Formula  Space group  System  Method  Remark  Result
YTiPt6  P4/mmm  -  r²SCAN  -  cell parameter a 4.014 Å; unit-cell edge length c 7.999 Å; calculated density 16.85 g/cc; average nearest-neighbour interatomic distance 2.766 Å
NbPt2  Immm  -  vdW-DF2  -  vt (polycrystal) 2.254 km/s; Debye temperature from elastic constants 289.4 K
Au2ClF3  C2  -  LDA  -  N(E) within ~0.2 eV of EF 0.324 states/eV per atom
CuCl2  -  2D sheet, uniaxial strain of +1.2% in the sheet plane, transverse to the shortest primitive vector  LDA  -  N(E) within ~0.2 eV of EF 1.029 states/eV per atom; maximum site-projected spin moment 0.000 Bohr magnetons
CoCu  R-3m  at 2 GPa  MEAM (force field)  -  ΔH relative to P3m1 55.36 meV per atom
ZnIrBr6  P3  -  PET-OMAD-S (machine-learned potential)  doubtful: the cells may differ in a second way, such as a distortion that only some of them made, so their differences needn't come from the stated change  ΔE vs. R-3 order -8.842 meV per atom
HfZrTi2O8  P-42m  -  HSE  -  volume per atom 10.4 Å³ per atom
LaYO3  R-3  -0.75% biaxial strain in the (11-20) plane  rev-vdW-DF2  -  theoretical minimum direct band gap 4.362 eV
Mo3Pd  Pm-3n  -  HSE  without LO-TO splitting  maximum zone-center phonon frequency (no LO-TO splitting) 221 1/cm
WNi8  I4/mmm  -  MEAM (force field)  -  volume per atom 11.3 Å³ per atom
KLiAuAs  R3m  -  MACE-MPA-0 (machine-learned potential)  -  GH 12.61 GPa; polycrystalline Young's modulus (Hill) 33.19 GPa; c11 89.28 GPa; c12 33.89 GPa; c13 4.73 GPa; c33 39.36 GPa
MgScNO  Pbcm  at 1.5 GPa  HSE  -  volume per atom 12.2 Å³ per atom
Cu2BiSbS2Cl4  Amm2  -  r²SCAN  -  calculated density 5.023 g/cc; average nearest-neighbour interatomic distance 2.461 Å; cell parameter a 8.457 Å; length of lattice vector b 3.937 Å; mean first-shell distance ⟨R⟩ for the Cl site 2.910 Å
LiHf3O6  Cm  -  GGA-PBEsol  -  theoretical Eg 0.00 eV
Pb3CdSe4  I4/mmm  -  GGA-PBEsol  -  GH 27.85 GPa; polycrystalline Young's modulus (Hill) 71.64 GPa; c11 128.9 GPa; c12 15.40 GPa; c13 19.15 GPa; c33 137.6 GPa
Mn4SnSb3  P-6m2  120° spin spiral  LDA  -  magnetic moment 0.00 Bohr magnetons per atom